Formula, System, Theory, Remark, Result
amorphous SiO2 on amorphous InGaZnO4 (model 2), "O vacancy with added H (charge +3; 4.6 Å into the amorphous SiO2 from the interface; nearest its centre are O at 1.0 Å, H at 1.7 Å and Si at 2.0 Å) in a stack", PBEsol on HSE06 geometries, atoms' shifts narrowly missed their lab check; one small model of the interface; includes a wider rearrangement of the stack; atoms move off their sites; the passivant doesn't stay bonded at the defect, defect-induced initial-state ΔEB(O 1s) for one atom at a distance of 3.1 Å from the defect center 2.54 eV; defect-induced initial-state ΔEB(Si 2p) for one atom at a distance of 3.1 Å from the defect center 2.50 eV; defect-induced initial-state ΔEB(O 1s) for one atom at a distance of 3.2 Å from the defect center 0.68 eV; defect-induced initial-state ΔEB(O 1s) for one atom at a distance of 3.3 Å from the defect center 1.28 eV; defect-induced initial-state ΔEB(O 1s) for one atom at a distance of 3.4 Å from the defect center 1.99 eV; defect-induced initial-state ΔEB(O 1s) for one atom at a distance of 3.5 Å from the defect center 1.16 eV
amorphous Al2O3 on amorphous InGaZnO4, "O vacancy with added 2 Cl (charge 0; 0.9 Å into the amorphous InGaZnO4 from the interface; nearest its centre are Al at 1.3 Å, O at 1.3 Å and O at 1.9 Å) in a stack", PBEsol on HSE06 geometries, atoms' shifts narrowly missed their lab check; one small model of the interface; includes a wider rearrangement of the stack, "defect-induced initial-state ΔEB(O 1s) for one atom at a distance of 3.3 Å from the defect center -0.37 eV; defect-induced initial-state ΔEB(Ga 2p) for one atom at a distance of 3.4 Å from the defect center 0.48 eV; defect-induced initial-state ΔEB(O 1s) for one atom at a distance of 3.7 Å from the defect center 0.02 eV; defect-induced initial-state ΔEB(Zn 2p) for one atom at a distance of 3.8 Å from the defect center 0.41 eV; initial-state contribution to the defect-induced O 1s binding-energy shift ΔEB of an individual atom 4.2 Å from the defect center (algebraically lower of 2 distinct shifts at that distance) -0.06 eV; defect-induced chemical shift of the oxygen 1s binding energy (initial state, one atom, higher-valued of 2 environments at 4.2 Å from the defect centre) 0.45 eV"
a-Al2O3 on (-201)-oriented β-Ga2O3, "O vacancy (charge 0; 2.6 Å into the amorphous Al2O3 from the interface; nearest its centre are Al at 1.5 Å, Al at 1.8 Å and Al at 1.9 Å) in a stack", PBEsol on HSE06 geometries, atoms' shifts narrowly missed their lab check; one small model of the interface; the glass has partly ordered, "initial-state O 1s core-electron binding energy shift (ΔCEBE) induced by the defect on one atom lying 2.7 Å from its centre, the highest in value of 3 classes at that radius 0.25 eV; defect-induced initial-state ΔEB(O 1s) for one atom at a distance of 2.8 Å from the defect center 0.13 eV; defect-induced initial-state ΔEB(O 1s) for one atom at a distance of 2.9 Å from the defect center -0.19 eV; defect-induced initial-state ΔEB(O 1s) for one atom at a distance of 3.0 Å from the defect center -0.05 eV; defect-induced initial-state ΔEB(O 1s) for one atom at a distance of 3.1 Å from the defect center 0.11 eV; defect-induced O 1s XPS binding energy shift in the initial-state approximation, averaged over the 2 atoms forming the lower-valued of 2 sets located 3.3 Å from the center of the defect 0.04 eV"
Al2O3 on SiO2 (both amorphous), "O vacancy with added H (charge +3; 0.6 Å into the amorphous Al2O3 from the interface; nearest its centre are H at 0.0 Å, O at 1.0 Å and O at 1.4 Å) in a stack", PBEsol on HSE06 geometries, atoms' shifts narrowly missed their lab check; one small model of the interface; includes a wider rearrangement of the stack; atoms move off their sites; the passivant doesn't stay bonded at the defect, "defect-induced initial-state ΔEB(O 1s) for one atom at a distance of 2.7 Å from the defect center 1.68 eV; initial-state contribution to the defect-induced O 1s binding-energy shift ΔEB of an individual atom 2.8 Å from the defect center (algebraically lower of 2 distinct shifts at that distance) 1.32 eV; defect-induced chemical shift of the oxygen 1s binding energy (initial state, one atom, higher-valued of 2 environments at 2.8 Å from the defect centre) 2.06 eV; defect-induced initial-state ΔEB(O 1s) for one atom at a distance of 2.9 Å from the defect center 1.30 eV; defect-induced initial-state ΔEB(O 1s) for one atom at a distance of 3.1 Å from the defect center 2.11 eV; initial-state contribution to the defect-induced O 1s binding-energy shift ΔEB of an individual atom 3.2 Å from the defect center (algebraically lower of 2 distinct shifts at that distance) 1.68 eV"